When 2H-MoSe2 (P63/mmc) with Ta on 12.5% of the Mo sites (2.0×10²¹ cm⁻³) (bulk layered crystal, periodic array of neutral dopants, at the undoped r2SCAN+rVV10 lattice, no spin-orbit coupling) is calculated with LAK on r²SCAN+rVV10 geometries (remark: not checked against measurements), the energy of the lowest minority-spin VBM-derived level relative to the undoped VBM is -0.705 eV, the minority-spin spectral weight carried by the lowest level arising from the splitting of the valence band maximum (VBM) is 7 %, the doping-induced shift of the second-lowest level of the split valence band edge (minority spin) is 0.223 eV and the 2nd-lowest E_v sublevel spectral weight (minority spin) is 90 %.

When sulfur-doped SnO2 (space group P42/mnm) with 3.12% of the oxygen substituted (1.7×10²¹ dopant atoms/cm³) (periodic array of neutral dopants, at the undoped r2SCAN lattice, site symmetry m, no spin-orbit coupling) is calculated with r2SCAN meta-GGA (remark: not checked against measurements; another form is close in energy, and other methods may prefer it; the valence band edge is ill-defined), the doping-induced shift of the lowest VBM-derived level is -0.171 eV, the spectral weight of the lowest sublevel of the split valence band edge is 68 %, the ΔE on doping of the 2nd-lowest split VBM level is 0.387 eV and the weight of the second-lowest split VBM level in the spectral function is 23 %.

When Sn-doped 4H-SiC (P6₃mc, 3.0×10²¹ cm⁻³, 6.25% of Si sites substituted) (periodic neutral impurity centers of 3m symmetry, hexagonal site with a first shell of 4 C, pristine r2SCAN lattice vectors, non-SOC calculation) is calculated with LAK on r²SCAN geometries (remark: not checked against measurements; another form is close in energy, and other methods may prefer it), the doping-induced shift of the lowest VBM-derived level is -0.422 eV, the spectral weight of the lowest sublevel of the split valence band edge is 23 %, the ΔE on doping of the 2nd-lowest split VBM level is 0.176 eV and the weight of the second-lowest split VBM level in the spectral function is 71 %.

We ran TASK on r²SCAN geometries on R3m InGaZnO4 with 25% of the Zn atoms replaced by Sn (3.1×10²¹ cm⁻³) (crystal with separate Ga and Zn layers, neutral dopants in a periodic supercell, undoped r2SCAN lattice parameters, without SOC) (remark: not checked against measurements) and found that its doping-induced shift of the lowest VBM-derived level is -0.761 eV, its spectral weight of the lowest sublevel of the split valence band edge is 8 %, its ΔE on doping of the 2nd-lowest split VBM level is -0.390 eV and its weight of the second-lowest split VBM level in the spectral function is 77 %.